formula & method & remark & result \\
\hline
amorphous 37.2Y2O3·42.3ZrO2·8.8Lu2O3·11.7TiO2 & r2SCAN+rVV10 & a learned potential made the glass & harmonic heat capacity (500 K) 0.491 J/(g K); harmonic heat capacity (600 K) 0.505 J/(g K) \\
amorphous Ge6Te60Se34 & r2SCAN+rVV10 & a learned potential made the glass & harmonic heat capacity (100 K) 0.185 J/(g K); harmonic heat capacity (150 K) 0.207 J/(g K); harmonic heat capacity (200 K) 0.217 J/(g K); harmonic heat capacity (250 K) 0.222 J/(g K); harmonic heat capacity (300 K) 0.225 J/(g K); harmonic heat capacity (400 K) 0.227 J/(g K) \\
a-(GeO2)0.56(TiO2)0.44 & r2SCAN+rVV10 & a learned potential made the glass & harmonic heat capacity (100 K) 0.231 J/(g K); harmonic heat capacity (150 K) 0.347 J/(g K); harmonic heat capacity (200 K) 0.438 J/(g K); harmonic heat capacity (250 K) 0.510 J/(g K); harmonic heat capacity (300 K) 0.566 J/(g K); harmonic heat capacity (400 K) 0.642 J/(g K) \\
amorphous Fe72B15W13 & r²SCAN & a learned potential made the glass & harmonic heat capacity (500 K) 0.357 J/(g K); harmonic heat capacity (600 K) 0.362 J/(g K) \\